Computed values

Task: estimate the HSE06 result for a (1 0 1) slab of barium aluminate in P212121 (O-terminated, with 2 Al beneath, from the bulk band edges).
Answer: electron affinity 1.93 eV

Task: estimate the r2SCAN result for the (0001) surface of YNiAl4Ge2 in R-3m (ending in half a plane of Y over Ge).
Answer: outward displacement of the outermost Y atoms relative to the slab centre -0.40 Å